Task: estimate the a study of an altermagnet's splitting in HSE06 (with r2SCAN+U's k-mesh correction) result for NiAs2O4 in P42/mbc (remark: from a coarse k-mesh).
Answer: mean altermagnetic splitting in HSE06 0.033 eV

Q: What does r2SCAN give for the (02-27) surface of BaSrVWO6 in R-3?
A: The surface energy is 1.07 J/m².

Q: What does r2SCAN give for BaSrGa2Se5 in P63/m?
A: The calculated band gap is 1.78 eV.

Q: What does HSE06 give for Sc2CHF in P3m1?
A: The calculated least direct gap is 2.32 eV.